Simulation summary

We ran DFT-r2SCAN on the (100) surface of In6GaBi2 intermetallic (space group C2/m, No. 12) (thickness t = 9.2 Å) and found that its work function Φ is 4.05 eV.
We ran PET-OMAD-S+D3(BJ) (machine-learned potential) on Bi7SbS12 (space group Pm, No. 6) and found that its polycrystalline shear modulus in the Voigt-Reuss-Hill approximation is 25.64 GPa, its Young's modulus (Voigt–Reuss–Hill average) is 65.76 GPa, its maximum zone-centre vibrational frequency of the computational cell is 300.1 cm^-1, its mixing energy relative to Sb2S3 and Bi2S3 in the Pnma structure is 0.853 meV per atom and its Voigt-Reuss-Hill Poisson ratio ν_VRH is 0.283.
We ran DFT-PBEsol on a V_C[0] center (next to 1 Ta, 2 W and 3 Zr) in Zr2TaWC4 (zirconium tantalum tungsten carbide) (space group P2/m, No. 10) (32-atom supercell) and found that its average DOS within approximately ±0.4 eV of the Fermi level is 0.275 states/eV per atom.
We ran DFT-r2SCAN on Ga substituting for Mg in Mg2InSbN4 (space group Pmn21) (1 in 16) and found that its calculated widest DOS gap near the Fermi level E_F is 1.449 eV and its calculated HOMO-LUMO energy gap ΔE_HL is 0.000 eV.
We ran DFT-PBEsol on a Zr_Hf center in Hf2VRh5 intermetallic (space group Pbam, No. 55) (1 of 8 replaced) and found that its average DOS within approximately ±0.4 eV of the Fermi level is 0.758 states/eV per atom.
When a Hg_In center in InGaSe2 (indium gallium selenide) (space group Pmma, No. 51) (1 of 8 replaced) is calculated with HSE06+D3(BJ) (remark: doubtful), the total spin magnetic moment of the cell is 0.500 Bohr magnetons and the maximum local spin moment is 0.060 Bohr magnetons.
When a Pb_W center in WAl12 intermetallic (space group Im-3, No. 204) (1 of 4 replaced) is calculated with mBEEF (remark: doubtful: it includes the strain energy of another functional's geometry), the substitution energy E_sub is 3.39 eV.
When a V_O[0] center (site 7 of 8) in SiO2 (space group P1, No. 1) (24-atom supercell) is calculated with DFT-PBEsol, the average outward breathing displacement of the defect's nearest neighbours is -0.278 angstrom and the largest host-atom relaxation distance is 0.311 angstrom.
We ran DFT-r2SCAN on a neutral Al-on-Zn antisite in BaZnGa2Al (space group I-4m2) (25-atom cell) and found that its average DOS within approximately ±0.4 eV of the Fermi level is 0.280 states/eV per atom.
When Nb4Mn4Ru4AlGa3 (space group P-43m) is calculated with MACE-MPA-0 (machine-learned potential), the bulk modulus K is 212 GPa.
We ran DFT (LDA) on a neutral Si interstitial in CaLaAgSi3 (space group Fmmm) (24-atom cell) and found that its average DOS within approximately ±0.4 eV of the Fermi level is 0.398 states/eV per atom.
Experiment gives undoped MgSiO3 (enstatite, Pbca) a band gap of 8.8 eV (300 K, normal-incidence specular reflectance). When a Pd_Mg center in CaIrO3-type MgSiO3 (1 of 12 replaced) is calculated with DFT-r2SCAN (remark: doubtful), the calculated widest DOS gap near the Fermi level E_F is 2.602 eV.
We ran DFT-HSE06 on the (100) surface of PuOF (space group P4/nmm) (5.9 Å film) and found that its net magnetization is 1.67 Bohr magnetons per atom.
We ran r2SCAN+rVV10 on a Mo_In center in beta-InSe (1 of 16 replaced) (remark: doubtful: it includes the strain energy of another functional's geometry) and found that its substitution energy E_sub is 2.83 eV.
We ran SCAN+rVV10 on the (100) surface of SrMgSn intermetallic (space group Pnma, No. 62) (thickness t = 8.1 Å) and found that its VBM depth below vacuum is 4.11 eV.
When an Ag_Cd[0] center in KAgCdS2 (potassium silver cadmium sulfide) (space group P2/c, No. 13) (30-atom supercell) is calculated with EV93, the total spin magnetic moment of the cell is 1 Bohr magnetons and the maximum local spin moment is 0.189 Bohr magnetons.
When Al2Ga3PSb4(11-20) (space group R3m, No. 160) (thickness t = 8.5 Å) is calculated with DFT-HSE06, the VBM depth below vacuum is 5.21 eV.
We ran HISS on half-Heusler PdMgSb(110) (space group F-43m, No. 216) (thickness t = 6.6 Å) (remark: doubtful: it includes the strain energy of another functional's geometry) and found that its surface energy σ is 1.01 J/m2.
When the (010) surface of Ba2SrSn2Sb4 (barium strontium tin antimonide) (space group C2/m, No. 12) (thickness t = 5.3 Å) is calculated with DFT-PBEsol, the surface energy σ is 0.44 J/m2.
When the (010) surface of ZnBi2F8 (space group C2/m) (7.3 Å film) is calculated with DFT-HSE06, the mean nearest-neighbour distance is 2.094 angstrom, the z_max − z_min of the slab's atomic positions is 6.110 angstrom and the minimum interatomic distance is 1.947 angstrom.
We ran MACE-MPA-0 (machine-learned potential) on a Ni_Cr center in Rb2CrH5 (rubidium chromium hydride) (space group P4/mmm, No. 123) (1 of 4 replaced) (remark: not the ground state) and found that its substitution energy E_sub is -0.28 eV.
We ran DD-PBE0 on ZrGeO4 (space group I41/a) and found that its calculated widest DOS gap near the Fermi level E_F is 6.230 eV and its calculated HOMO-LUMO energy gap ΔE_HL is 6.230 eV.
When a V_Zr[0] center (site 1 of 3) in Zr4Hf2CN5 (space group Pmmm, No. 47) (48-atom supercell) is calculated with r2SCAN+SOC, the average DOS within approximately ±0.4 eV of the Fermi level is 0.272 states/eV per atom.
We ran DFT-r2SCAN on a C_P center in Cu4Ca2Si3P (space group P4mm, No. 99) (1 of 4 replaced) and found that its unit cell dimension a is 3.992 angstrom, its c is 9.760 angstrom, its average distance from the dopant site to its 5 nearest neighbors is 2.165 angstrom and its per-atom volume change ΔV/V_0 is -1.793 %.